First-principles data

Ga4AlN5 [I-4] / r²SCAN+D4 (remark: doubtful: it includes the strain energy of another functional's geometry) / enthalpy of formation: -0.9 eV/atom
silver gallium selenide AgGaSe2 [P3m1] / HSE06 (remark: doubtful: it includes the strain energy of another functional's geometry) / enthalpy of formation: -0.4 eV/atom; vs measured: AgGaSe2 (I-42d): formation enthalpy -239.4 kJ/mol (298 K, EMF)
Ga2Na2STe3 [P3m1] / PBEsol+D3(BJ) (remark: doubtful: it includes the strain energy of another functional's geometry) / enthalpy of formation: -0.1 eV/atom
NbV5In2 [I4/mmm] / RPA@r²SCAN / enthalpy of formation: 0.0 eV/atom
intermetallic InAuCu2Sn8 [I4/mmm] / TM (remark: doubtful: it includes the strain energy of another functional's geometry) / enthalpy of formation: 0.0 eV/atom
copper tin lead sulfide Cu4SnPbS6 [Cm] / r2SCAN / enthalpy of formation: -0.4 eV/atom
TaPt2S3TeSe2 [Cm] / rev-vdW-DF2 (remark: doubtful: it includes the strain energy of another functional's geometry) / enthalpy of formation: -0.6 eV/atom
sodium rhodium telluride NaRhTe2 [R3m] / WC (remark: doubtful: it includes the strain energy of another functional's geometry) / enthalpy of formation: -0.5 eV/atom